Computed values

1. nalipoite (NaLi2PO4): r²SCAN square root of the a-axis mean-square displacement of P at 298 K 0.078 Å, √⟨u_b²⟩ of P at 298 K 0.067 Å, root mean square atomic displacement (P, ∥ c, 298 K) 0.074 Å, square root of the a-axis mean-square displacement of O at 298 K 0.101 Å, √⟨u_b²⟩ of O at 298 K 0.087 Å, root mean square atomic displacement (O, ∥ c, 298 K) 0.097 Å
2. Ag1 O8 Ta3 [Ibam]: r²SCAN square root of the a-axis mean-square displacement of O at 298 K 0.079 Å, √⟨u_b²⟩ of O at 298 K 0.080 Å, root mean square atomic displacement (O, ∥ c, 298 K) 0.077 Å
3. Li2 O4 Rb2 Si1 [P-1]: r²SCAN square root of the a-axis mean-square displacement of Rb at 298 K 0.128 Å, √⟨u_b²⟩ of Rb at 298 K 0.132 Å, root mean square atomic displacement (Rb, ∥ c, 298 K) 0.134 Å, square root of the a-axis mean-square displacement of Li at 298 K 0.109 Å, √⟨u_b²⟩ of Li at 298 K 0.105 Å, root mean square atomic displacement (Li, ∥ c, 298 K) 0.116 Å
4. magnesium monoxide [P63/mmc]: r²SCAN root mean square atomic displacement (Mg, ∥ c, 298 K) 0.064 Å, rms displacement of Mg perpendicular to c at 298 K 0.064 Å, root mean square atomic displacement (O, ∥ c, 298 K) 0.063 Å, rms displacement of O perpendicular to c at 298 K 0.064 Å